First-principles data

monoclinic Pd2FeTe6 (space group C2/m, monoclinic)
functional: r²SCAN+rVV10
Fe 3d electron count per atom (filled states): 6.6
DOS-weighted average of E − EF over occupied Fe 3d states: -3.00 eV
Pd 4d electron count per atom (filled states): 9.1
DOS-weighted average of E − EF over occupied Pd 4d states: -3.89 eV
Te 5s electron count per atom (filled states): 1.9
DOS-weighted average of E − EF over occupied Te 5s states: -11.68 eV

monoclinic KB4O6F (space group Cc, monoclinic)
functional: r²SCAN
calculated electronic band gap: 6.76 eV

ScPd2Si3 (space group C2/m)
functional: r²SCAN
formation energy: -0.63 eV per atom

orthorhombic AlCu3Ni2 (space group Cmmm, orthorhombic)
functional: r²SCAN
L* value: 81
CIELAB red-green coordinate a*: 2
b*: 0.00
C*: 2

orthorhombic RhNi14Mo (space group Amm2, orthorhombic)
functional: r²SCAN
average QTAIM charge of Mo: 0.77 e
average QTAIM charge of Ni: -0.02 e
average QTAIM charge of Rh: -0.47 e

hexagonal Sc5Ge3C (space group P63/mcm, hexagonal)
functional: r²SCAN
density of states at the Fermi energy: 0.62 per eV per atom

monoclinic C6H12N2O5 (space group C2/c, monoclinic)
functional: r²SCAN+rVV10
E_above_hull: 166 meV atom⁻¹
atomization energy per atom: 4.47 eV per atom
crystal density: 1.57 g/cm3

trigonal ZrP2O6F2 (space group P-3m1, trigonal)
functional: r²SCAN+rVV10
energy separation between the two highest valence bands: 0.35 eV

monoclinic Au2PtLa (space group C2/c, monoclinic)
functional: r²SCAN
DOS at the Fermi level (SOC included): 0.35 per eV per atom

monoclinic AmS2Cl2 (space group C2/m, monoclinic)
functional: r²SCAN+rVV10
calculated electronic band gap: 0.33 eV

Nb5V3S20 (space group Cm)
functional: r²SCAN+rVV10
bulk modulus B: 40 GPa

cubic HgCu3Rb4F12 (space group Im-3m, cubic)
functional: r²SCAN+U
average Bader volume of Rb: 22.6 Å^3
average Bader volume of Cu: 8.7 Å^3
average Bader volume of Hg: 16.7 Å^3
average Bader volume of F: 13.5 Å^3

rhombohedral Sm2H4S (space group R-3m, rhombohedral)
functional: HSE06
remark: 4f levels left out
calculated electronic band gap: 1.92 eV

KInPu2Cl8 (space group P2/m)
functional: r²SCAN+rVV10
saturation magnetisation μ_0M_s: 0.35 T

tetragonal PtLa2SrO5 (space group P4/mbm, tetragonal)
functional: r²SCAN
EFG Vzz (Sr): -1.82 ×10²¹ V/m²
asymmetry parameter of the electric field gradient at Sr: 0.00
absolute value of the nuclear quadrupole coupling constant of strontium: 13.4 MHz
max. NQR freq. (Sr): 2.24 MHz
EFG Vzz (La): 6.60 ×10²¹ V/m²
asymmetry parameter of the electric field gradient at La: 0.93

Sc3Ru (space group Immm)
functional: r²SCAN
imaginary dielectric function ε2 (interband only) at 0.5 eV: 46
imaginary dielectric function ε2 (interband only) at 0.75 eV: 32
imaginary dielectric function ε2 (interband only) at 1 eV: 26
imaginary dielectric function ε2 (interband only) at 1.25 eV: 22
imaginary dielectric function ε2 (interband only) at 1.5 eV: 19
imaginary dielectric function ε2 (interband only) at 2 eV: 16

cubic ZnZrMgSc (space group F-43m, cubic)
functional: r²SCAN
net magnetization: 0.00 μ_B/atom

triclinic Tl2AsHSe4 (space group P1, triclinic)
functional: r²SCAN+rVV10
calculated electronic band gap: 1.19 eV

α-Na2S2 (space group P-62m)
functional: HSE06
calculated min. direct gap: 2.84 eV
calculated band gap with SOC: 1.90 eV

orthorhombic SnRh6Cr5 (space group Immm, orthorhombic)
functional: r²SCAN
Cr 3d electron count per atom (filled states): 4.9
DOS-weighted average of E − EF over occupied Cr 3d states: -1.92 eV
Rh 4d electron count per atom (filled states): 8.3
DOS-weighted average of E − EF over occupied Rh 4d states: -2.72 eV
Sn 5s electron count per atom (filled states): 1.3
DOS-weighted average of E − EF over occupied Sn 5s states: -8.27 eV

MgZrRhPt (space group F-43m)
functional: r²SCAN
Zr 4d electron count per atom (filled states): 3.0
DOS-weighted average of E − EF over occupied Zr 4d states: -3.26 eV
Rh 4d electron count per atom (filled states): 8.6
DOS-weighted average of E − EF over occupied Rh 4d states: -2.69 eV
Pt 5d electron count per atom (filled states): 9.0
DOS-weighted average of E − EF over occupied Pt 5d states: -4.13 eV

cubic Ga2Fe3La5 (space group I213, cubic)
functional: r²SCAN
La 5d electron count per atom (filled states): 2.4
DOS-weighted average of E − EF over occupied La 5d states: -1.63 eV
La 4f electron count per atom (filled states): 0.2
DOS-weighted average of E − EF over occupied La 4f states: -1.11 eV
Fe 3d electron count per atom (filled states): 6.8
DOS-weighted average of E − EF over occupied Fe 3d states: -2.09 eV

monoclinic NiCm2SnO6 (space group P21/c, monoclinic)
functional: r²SCAN+U
V/N: 12.5 Å3/atom

Ca6GeSi2 (space group Immm)
functional: r²SCAN
calculated electronic band gap: 0.00 eV

Dion–Jacobson layered perovskite Ta2LaCsO7
functional: r²SCAN
electron density-of-states effective mass: 1.3 mₑ
300 K effective density of conduction-band states NC: 3.9e+19 cm^-3
CB1–CB2 separation: 0.05 eV
hole effective mass: 3.0 mₑ
hole density-of-states effective mass: 5.6 mₑ
300 K effective density of valence-band states NV: 3.4e+20 cm^-3

Y-SnCsI3
functional: r²SCAN+rVV10 shifted to the HSE06 gap
static refractive index n(0): 2.28
ε∞: 5.19
index of refraction at 589 nm: 2.46
static electronic birefringence: 0.073
optical birefringence at 589 nm: 0.092
νd: 8.1

orthorhombic SnIn2Ir2RhY3 (space group Amm2, orthorhombic)
functional: r²SCAN
dip position in the reflection spectrum: 610 nm
dip reflectance: 42 %

orthorhombic AgEuCeTe3 (space group Cmcm, orthorhombic)
functional: r²SCAN+rVV10
E_above_hull: 10 meV atom⁻¹
atomization energy per atom: 4.31 eV per atom
crystal density: 6.89 g/cm3
formation energy with SOC: -1.371 eV per atom

tetragonal GaBa3O5 (space group I4/mcm, tetragonal)
functional: r²SCAN
V/N: 17.2 Å3/atom

monoclinic PuYBr6 (space group C2, monoclinic)
functional: r²SCAN+rVV10
Y 4d electron count per atom (filled states): 1.6
Pu 6d electron count per atom (filled states): 1.9
Pu 5f electron count per atom (filled states): 5.3
occupied Pu 5f band centre relative to the VBM: -0.56 eV
Br 4p electron count per atom (filled states): 5.3
occupied Br 4p band centre relative to the VBM: -2.79 eV

CuZnAs2O7 (space group P21/c)
functional: r²SCAN shifted to the HSE06 gap
E_onset (direct absorption, α = 1/μm): 4.32 eV
calculated absorption onset energy minus bandgap: 0.10 eV
E_onset (direct absorption, α = 10/μm): 4.58 eV
optical absorption coefficient for vertical transitions at a wavelength of 589 nm: 0.00 per μm
maximum theoretical PV efficiency for a 0.5-micrometer-thick absorber (direct absorption only): 0.0 %

orthorhombic Ti3Sb (space group Pmmn, orthorhombic)
functional: r²SCAN
maximum spin moment within an atomic sphere: 0.84 μB